First-principles data

At the r2SCAN+rVV10 level, Bi2S3Sb2 [R-3m, #166] shows a percent change of axes for 1 percent of volume (a) of 0.05 and a percent change of axes for 1 percent of volume (c) of 0.91. At the r²SCAN level, yttrium thiophosphate (YPS4) [I41/acd, #142] shows a percent change of axes for 1 percent of volume (a) of 0.39 and a percent change of axes for 1 percent of volume (c) of 0.23. According to r²SCAN, cesium tetrafluoridobromate(III) (CsBrF4) [Immm, #71] has a percent change of axes for 1 percent of volume (a) of 0.56, a percent change of axes for 1 percent of volume (b) of 0.38 and a percent change of axes for 1 percent of volume (c) of 0.05. According to r²SCAN, BaGd2O7Sc2 [P42/mnm, #136] has a percent change of axes for 1 percent of volume (a) of 0.33 and a percent change of axes for 1 percent of volume (c) of 0.34. At the r²SCAN level, 4H-aluminium nitride [P63mc, #186] shows a percent change of axes for 1 percent of volume (a) of 0.33 and a percent change of axes for 1 percent of volume (c) of 0.34. According to r²SCAN, Al3Ca3O14SbSi2 [P321, #150] has a percent change of axes for 1 percent of volume (a) of 0.40 and a percent change of axes for 1 percent of volume (c) of 0.21. According to r²SCAN, BiO3Zn [R3, #146] has a percent change of axes for 1 percent of volume (a) of 0.26 and a percent change of axes for 1 percent of volume (c) of 0.48. At the r²SCAN level, zinc diselenite (ZnSe2O5) [Pbcn, #60] shows a percent change of axes for 1 percent of volume (a) of 0.28, a percent change of axes for 1 percent of volume (b) of 0.21 and a percent change of axes for 1 percent of volume (c) of 0.51. At the r²SCAN level, AgAs2Ga3Se2 [P-4m2, #115] shows a percent change of axes for 1 percent of volume (a) of 0.35 and a percent change of axes for 1 percent of volume (c) of 0.31. At the r²SCAN level, FHo4Na5O16Si4 [I-4, #82] shows a percent change of axes for 1 percent of volume (a) of 0.36 and a percent change of axes for 1 percent of volume (c) of 0.29. According to r2SCAN+rVV10, germanium(IV) selenide (GeSe2) [Ibam, #72] has a percent change of axes for 1 percent of volume (a) of 0.49, a percent change of axes for 1 percent of volume (b) of 0.42 and a percent change of axes for 1 percent of volume (c) of 0.10. At the r²SCAN level, C3Hf2Nb [P-3m1, #164] shows a percent change of axes for 1 percent of volume (a) of 0.33 and a percent change of axes for 1 percent of volume (c) of 0.33.